Simulation summary

With the study of adsorption in HSE06 (starting from r²SCAN's structures), we obtain for the (110) surface of 3C-SiC [F-43m] (slab: large) (remark: at this coverage) a H adsorption energy (HSE06) of -1.07 eV.